DFT results

r2SCAN meta-GGA run on tetragonal ordered LiMg0.5Cd0.5As in #115 finished: nearest neighbours (Li–As) = 2.66 Å, nearest neighbours (Mg–As) = 2.66 Å, nearest neighbours (Cd–As) = 2.72 Å
r2SCAN meta-GGA run on TiIrGe in P-6m2 finished: bulk modulus = 206 GPa
r2SCAN shifted to the HSE06 gap run on triclinic K5Tl(CO3)Se3 in #2 finished: refractive index at 589 nm (at 43° from b) = 2.09, refractive index at 589 nm (at 41° from a) = 2.22, refractive index at 589 nm (at 37° from c) = 2.26
r2SCAN meta-GGA run on orthorhombic In5Sn2Bi in #55 finished: unscreened plasma energy of free electrons = 5.10 eV, least unscreened plasma energy over polarisations = 3.90 eV, lowest plasmon = 11.78 eV, plasmonic quality −ε1/ε2 at 633 nm = 0.80, sunlight absorbed by an opaque piece = 22 %, daylight through a 10 nm film = 14 %
r2SCAN meta-GGA run on Sc2Rh5AuB2 in P4/mbm finished: absorption of a small sphere in water (400 to 700 nm) = 14 μm²/μm³, absorption of a small sphere in water (700 to 1350 nm) = 3.9 μm²/μm³
r2SCAN meta-GGA run on Sr6N3Br2Cl in P-3m1 finished: electrons per atom (filled shells, N 2p) = 4.9, band centre from the valence band top (filled shells, N 2p) = -0.31 eV, electrons per atom (filled shells, Br 4p) = 5.7, band centre from the valence band top (filled shells, Br 4p) = -4.16 eV, electrons per atom (filled shells, Cl 3p) = 5.8, band centre from the valence band top (filled shells, Cl 3p) = -4.88 eV
r2SCAN meta-GGA run on cubic BaLaMnH6 in #216 finished: energy above hull = 48 meV/atom, cohesive energy = 3.08 eV/atom, density = 5.14 g/cm³
r2SCAN meta-GGA run on monoclinic In2TiTa2S6 in #12 finished: reflectance (450 nm) = 32 %, reflectance (550 nm) = 36 %, reflectance (633 nm) = 37 %, reflectance (650 nm) = 38 %
r2SCAN shifted to the HSE06 gap run on monoclinic Ca2ZrSi4O12 in #11 finished: refractive index at long wavelengths = 1.64, electronic permittivity = 2.69, refractive index at 589 nm = 1.65, birefringence at long wavelengths = 0.012, birefringence at 589 nm = 0.013, Abbe number = 61; vs measured: Ca2ZrSi4O12 (phase not stated): refractive index 1.653 (at 589 nm, least principal value)
HSE06 hybrid DFT run on rhombohedral BiAm3Ru4O14 in #166 finished: theoretical band gap = 0.8 eV
r2SCAN meta-GGA run on SrCaMg2Au4 in R-3m finished: states at the Fermi level = 0.42 per eV per atom
r2SCAN meta-GGA run on EuGdRuH6 in F-43m finished: theoretical band gap = 0.0 eV
GW (G₀W₀@r2SCAN) run on orthorhombic Mg(NH3)2Cl2 in #74 finished: theoretical band gap = 8.3 eV
r2SCAN meta-GGA run on Y2MnSi in Amm2 finished: electrons per atom (filled shells, Y 4d) = 2.1, band centre from the Fermi level (filled shells, Y 4d) = -1.63 eV, electrons per atom (filled shells, Mn 3d) = 5.5, band centre from the Fermi level (filled shells, Mn 3d) = -3.18 eV, electrons per atom (filled shells, Si 3p) = 3.4, band centre from the Fermi level (filled shells, Si 3p) = -2.19 eV
r2SCAN meta-GGA run on monoclinic Li2Ba2CeO5 in #12 finished: electron density of states mass = 13 m_e, effective density of conduction states at 300 K = 1.2e+21 per cm³, distance to the next conduction band = 0.17 eV, hole mass = 2.5 m_e, hole density of states mass = 5.2 m_e, effective density of valence states at 300 K = 3e+20 per cm³
r2SCAN meta-GGA run on HfFePtAl in F-43m finished: colour CIELAB (L*) = 71, colour CIELAB (a*) = 1, colour CIELAB (b*) = -4, colour CIELAB (C*) = 4
r2SCAN meta-GGA run on monoclinic LaYC4 in #12 finished: elastic constant (C44) = 57.4 GPa, elastic constant (C55) = 104 GPa, elastic constant (C66) = 26.9 GPa, elastic constant (C15) = -101 GPa, elastic constant (C25) = 27.2 GPa, elastic constant (C35) = -6.1 GPa
r2SCAN meta-GGA run on orthorhombic CsMnO4 in #62 finished: hole mass (along b) = 8.7 m_e, hole mass (along c) = 14 m_e
r2SCAN meta-GGA run on trigonal Ca4Mg3In2 in #164 finished: field gradient Vzz (In) = 4.03 ×10²¹ V/m², field gradient's asymmetry (In) = 0.00, quadrupole coupling size (In) = 75.1 MHz, highest NQR line (In) = 12.5 MHz
r2SCAN+rVV10 run on monoclinic Rb6I2Br3 in #12 finished: mean Bader charge (Rb) = 0.79 e, mean Bader charge (I) = -0.84 e, mean Bader charge (Br) = -0.86 e
r2SCAN meta-GGA run on cubic Ca6Ge2O in #225 finished: elastic constant (C11) = 98.0 GPa, elastic constant (C12) = 20.2 GPa, elastic constant (C44) = 44.5 GPa
r2SCAN+rVV10 shifted to the HSE06 gap run on orthorhombic BaGdAgS3 in #63 finished: theoretical onset above band gap = 0.52 eV, onset of direct absorption at 10 per μm = 3.66 eV, direct absorption at 589 nm = 0.00 per μm, efficiency of an ideal solar cell 0.5 μm thick by direct absorption = 3.9 %
r2SCAN meta-GGA run on monoclinic MgPdCm2O6 in #14 finished: hole mass (at 9° from the normal to the bc plane) = 7.6 m_e, hole mass (at 9° from c) = 11 m_e, hole mass (along b) = 22 m_e
r2SCAN meta-GGA run on LaPd2In in Pmma finished: width of hyperbolic range = 0.00 eV, mean interband ε2 from 800 to 2500 nm = 32
r2SCAN meta-GGA run on monoclinic Ca3Er2PuN6 in #12 (remark: 4f levels left out) finished: energy above hull = 2 meV/atom, density = 7.55 g/cm³, net moment without 4f moments = 2 μB per formula unit
r2SCAN shifted to the HSE06 gap run on RbTbMo2O8 in P-3m1 finished: refractive index at long wavelengths = 1.78, electronic permittivity = 3.17, refractive index at 589 nm = 1.82, birefringence at long wavelengths = 0.042, birefringence at 589 nm = 0.043, Abbe number = 31
r2SCAN meta-GGA run on Sr3PtIn3Ge2 in P-62m (remark: metallic, and in good metals electrons carry most of the heat) finished: bulk over shear modulus = 1.52, longitudinal sound speed = 3.93 km/s, transverse sound speed = 2.32 km/s, mean sound speed = 2.57 km/s, Debye temperature = 261 K, minimum lattice thermal conductivity = 0.55 W/(m K)
r2SCAN+rVV10 run on monoclinic Ag2InSe2S in #9 finished: volume = 26 Å³ per atom
r2SCAN meta-GGA run on Mg2In3CrS8 in R-3m finished: elastic constant (C11) = 125 GPa, elastic constant (C12) = 56.3 GPa, elastic constant (C13) = 46.2 GPa, elastic constant (C33) = 130 GPa, elastic constant (C44) = 26.2 GPa, elastic constant (C14) = 11.6 GPa
r2SCAN meta-GGA run on PtSn4-type IrSn4 finished: interband ε2 (3 eV) = 21, interband ε2 (5 eV) = 8.6
r2SCAN+rVV10 run on Y6CuTe5 in C2/m finished: shear modulus = 36.3 GPa, Young's modulus = 90.4 GPa, Poisson ratio = 0.24, density = 6.01 g/cm³, hydrostatic bulk modulus = 58.9 GPa, universal anisotropy index = 0.81
r2SCAN meta-GGA run on hexagonal SnP3O9 in #188 finished: electrons per atom (filled shells, Sn 5s) = 1.2, band centre from the valence band top (filled shells, Sn 5s) = -5.68 eV, electrons per atom (filled shells, Sn 5p) = 0.9, band centre from the valence band top (filled shells, Sn 5p) = -8.04 eV, electrons per atom (filled shells, P 3p) = 1.0, band centre from the valence band top (filled shells, P 3p) = -8.25 eV